Task: estimate the LAK on r2SCAN+rVV10 geometries result for substitutionally N-doped HfS2 (P-3m1, 2.08% of S sites, 6.2×10²⁰ cm⁻³) (layered bulk crystal, periodic neutral dopants, pristine r2SCAN+rVV10 cell, no SOC) (remark: not checked against measurements).
Answer: Fermi level below the valence band edge (undoped host with as many holes in rigid bands) 0.127 eV and density of states at the Fermi level (undoped host with as many holes in rigid bands) 5.1e+21 per eV per cm³

Task: estimate the TASK on r2SCAN geometries result for F-43m AlSb containing 2.7×10²⁰ cm⁻³ of C_Sb defects (1.56% of Sb sites) (neutral dopant repeated periodically, cell clamped at the dopant-free r2SCAN+rVV10 lattice, SO coupling ignored) (remark: not checked against measurements).
Answer: Fermi level below the valence band edge (undoped host with as many holes in jellium) 0.115 eV

Q: What does LAK on r2SCAN geometries give for F-43m GaSb containing 5.5×10²⁰ cm⁻³ of Be_Ga defects (3.12% of Ga sites) (neutral dopant repeated periodically, cell clamped at the dopant-free r2SCAN+rVV10 lattice, SO coupling ignored) (remark: not checked against measurements)?
A: The Fermi level below the valence band edge is 0.252 eV and the Fermi level below the conduction band edge is 1.039 eV.

Task: estimate the TASK on r2SCAN geometries result for SiGe (space group F-43m) doped with Mg to 1.5×10²¹ cm⁻³ (6.25% substitution of Si) (ordered alloy, periodically repeated neutral dopants, lattice constants fixed at the undoped r2SCAN values, no SOC) (remark: not checked against measurements).
Answer: Fermi level below the valence band edge (undoped host with as many holes in rigid bands) 0.744 eV and density of states at the Fermi level (undoped host with as many holes in rigid bands) 7e+21 per eV per cm³

Task: estimate the HSE06 on r2SCAN+rVV10 geometries result for 2H-MoS2 (P63/mmc) with As on 1.56% of the S sites (5.8×10²⁰ cm⁻³) (bulk layered crystal, periodic array of neutral dopants, at the undoped r2SCAN+rVV10 lattice, no spin-orbit coupling) (remark: not checked against measurements).
Answer: Fermi level below the valence band edge (undoped host with as many holes in jellium) 0.356 eV

Task: estimate the r²SCAN result for F-43m InSb containing 4.5×10²⁰ cm⁻³ of Sn_Sb defects (3.12% of Sb sites) (neutral dopant repeated periodically, cell clamped at the dopant-free r2SCAN+rVV10 lattice, SO coupling ignored) (remark: not checked against measurements).
Answer: Fermi level below the valence band edge 0.191 eV and Fermi level below the conduction band edge 0.273 eV

Q: What does LAK on r2SCAN geometries give for F-43m GaP containing 3.9×10²⁰ cm⁻³ of Zn_Ga defects (1.56% of Ga sites) (non-SOC calculation, ordered array of neutral impurities, host at its undoped r2SCAN lattice constants) (remark: not checked against measurements)?
A: The Fermi level below the valence band edge (undoped host with as many holes in rigid bands) is 0.132 eV and the density of states at the Fermi level (undoped host with as many holes in rigid bands) is 4.5e+21 per eV per cm³.

Q: What does r²SCAN give for F-43m BP containing 6.7×10²⁰ cm⁻³ of C_P defects (1.56% of P sites) (non-SOC calculation, ordered array of neutral impurities, host at its undoped r2SCAN lattice constants) (remark: not checked against measurements)?
A: The Fermi level below the valence band edge (undoped host with as many holes in rigid bands) is 0.229 eV and the density of states at the Fermi level (undoped host with as many holes in rigid bands) is 4.5e+21 per eV per cm³.

Task: estimate the HSE06 on r2SCAN geometries result for AlAs (space group F-43m) doped with C to 1.4×10²¹ cm⁻³ (6.25% substitution of As) (non-SOC calculation, ordered array of neutral impurities, host at its undoped r2SCAN lattice constants) (remark: not checked against measurements).
Answer: Fermi level below the valence band edge (undoped host with as many holes in rigid bands) 0.238 eV and density of states at the Fermi level (undoped host with as many holes in rigid bands) 8.6e+21 per eV per cm³

Q: What does LAK on r2SCAN geometries give for F-43m AlSb containing 5.4×10²⁰ cm⁻³ of Si_Sb defects (3.12% of Sb sites) (neutral dopant repeated periodically, cell clamped at the dopant-free r2SCAN+rVV10 lattice, SO coupling ignored) (remark: not checked against measurements)?
A: The Fermi level below the valence band edge is 0.177 eV and the Fermi level below the conduction band edge is 1.798 eV.

Q: What does r²SCAN give for Mg-substituted GaAlAs2 (P-4m2, 3.12% of Al atoms replaced, dopant density 3.4×10²⁰ cm⁻³) (ordered alloy, periodically repeated neutral dopants, lattice constants fixed at the undoped r2SCAN values, no SOC) (remark: not checked against measurements)?
A: The Fermi level below the valence band edge (undoped host with as many holes in jellium) is 0.121 eV.

Task: estimate the LAK on r2SCAN geometries result for crystalline germanium (Fd-3m) with 6.8×10²⁰ cm⁻³ of beryllium impurities occupying 1.56% of the lattice sites (neutral dopants on a regular lattice, r2SCAN cell of the dopant-free crystal, SOC off, L valley used for the CBM) (remark: not checked against measurements).
Answer: Fermi level below the valence band edge 0.473 eV and Fermi level below the conduction band edge 1.168 eV

Task: estimate the LAK on r2SCAN geometries result for ZnTe (space group F-43m) doped with As to 1.1×10²¹ cm⁻³ (6.25% substitution of Te) (neutral dopant repeated periodically, cell clamped at the dopant-free r2SCAN+rVV10 lattice, SO coupling ignored) (remark: not checked against measurements).
Answer: Fermi level below the valence band edge (undoped host with as many holes in jellium) 0.251 eV

Task: estimate the r²SCAN result for ZnTe (F-43m) with Cu on 6.25% of the Zn sites (1.1×10²¹ cm⁻³) (periodic array of neutral dopants, at the undoped r2SCAN+rVV10 lattice, no spin-orbit coupling) (remark: not checked against measurements).
Answer: Fermi level below the valence band edge (undoped host with as many holes in jellium) 0.250 eV

Task: estimate the TASK on r2SCAN geometries result for AlAs (F-43m) with Mg on 6.25% of the Al sites (1.4×10²¹ cm⁻³) (periodic array of neutral dopants, at the undoped r2SCAN lattice, no spin-orbit coupling) (remark: not checked against measurements).
Answer: Fermi level below the valence band edge (undoped host with as many holes in jellium) 0.231 eV